DFT results

r²SCAN gives Mo<sub>4</sub>YN<sub>5</sub> (#57) a volume per atom of 12.1 Å³ per atom.

r2SCAN+U gives Hf<sub>2</sub>MgSrO<sub>6</sub> (#137) (spin-restricted) a volume per atom of 12.4 Å³ per atom.